Calculated properties

N2H4 on fluorinated wurtzite ZnO(10-10) with 11.9 F/nm², molecularly adsorbed at 0.75 per nm² by r²SCAN+rVV10 (remark: the surface is metastable, as it has a lower form; a bond of the surface opens) → shortest bond from adsorbate N to surface Zn 2.03 Å, shortest hydrogen bond (N-H···F, from the adsorbate's H to the acceptor) 1.91 Å, largest change in N-H bond length on adsorption 0.011 Å, largest change in N-N bond length on adsorption 0.009 Å